{"compound": "Ce in place of Hf at the 180° domain wall on (010) in polar orthorhombic (Pca21) HfO2", "system": "with the tetragonal pattern reversed and the polar layers in register, which is locally Pbca, charge 0, defect at (0, 0, 0) of the non-polar parent's cell, one defect per 53 Å² of wall, wall moving with oxygen crossing the cation plane", "method": "LDA on r2SCAN+rVV10 geometries", "remark": "not checked against measurements", "activation energy for the domain wall to step through the defect (easier direction) [eV]": 0.878, "harder-direction activation barrier for a domain-wall step across the defect [eV]": 0.932, "highest overall energy barrier for domain-wall motion past the defect in the easier direction [eV]": 0.926, "maximum cumulative energy rise as the domain wall passes the defect, harder direction [eV]": 0.940, "total barrier to moving the same area of domain wall with no defect present [eV]": 0.840}
{"compound": "wurtzite GaN", "space_group": "P63mc", "system": "Ir on Ga's site, net spin 0 μB at charge +2 and 1 μB at charge +1", "method": "DD-r2SCAN + one-dimensional multiphonon theory with HSE06 coupling", "remark": "from an extrapolated curve; other routes probably dominate; such values missed their lab check badly, and real capture can be far faster", "direct multiphonon electron capture cross-section at 300 K, charge state +2 [cm²]": 1.5e-22}